| Compound | Method | Remark | Optical constant n at 1550 nm |
|---|---|---|---|
| glassy Ge38Te25Se23S14 | r2SCAN with HSE06's shift | a learned potential made the glass | 3.379 |
| amorphous Ge42Se29Te29 | r2SCAN with HSE06's shift | a learned potential made the glass | 3.727 |